MgIn$_2$Se$_4$ (#121)
functional: HSE06
calculated VBM–CBM gap: 1.99 eV

ZnCd3O8 (R-3)
functional: r2SCAN+rVV10
hole effective mass m$_h$* harmonically averaged over directions: 1.130 m_0
E$_{mix}$ (ref. ZnO$_2$ and CdO$_2$, both Pa$\bar{3}$): 18.06 meV atom⁻¹